Computed values

Crystal & Symmetry & Case & Theory & Remark & Top optical phonon [cm⁻¹] \\
\hline
spinel magnesium scandium selenide & - & - & PBEsol & without LO-TO splitting & 296 \\
Be-Ir-Tl compound Be4IrTl & F-43m & - & PET-OMAD-S (machine-learned potential) & without LO-TO splitting & 628 \\
BSi2P & I-42d & - & PET-MAD-S 1.6+D3(BJ) (machine-learned potential) & without LO-TO splitting & 763 \\
Ir-Ag compound IrAg7 & Fm-3m & - & LDA & without LO-TO splitting & 229 \\
Mg-Zn-Ga compound Mg4ZnGa & I422 & - & PBEsol & without LO-TO splitting & 247 \\
Al2Cd2Se3Te2 & P-3m1 & - & rVV10 & without LO-TO splitting & 424 \\
Sn2CN4 & Aea2 & - & PET-OMAD-S (machine-learned potential) & without LO-TO splitting & 2167 \\
yttrium lutetium aluminum oxide (YLuAl2O6) & R-3 & - & SevenNet-l3i5 (machine-learned potential) & without LO-TO splitting & 660 \\
BaBiSbO6 & P312 & - & r²SCAN & without LO-TO splitting & 639 \\
ZnBa2Te2F2 & P-4m2 & - & HSE06 & without LO-TO splitting & 256 \\
L12 AgPt3 & - & - & optB86b-vdW & without LO-TO splitting & 200 \\
ScAsO3 & R3m & at the lattice parameters of YAsO3 & PBEsol & without LO-TO splitting & 650 \\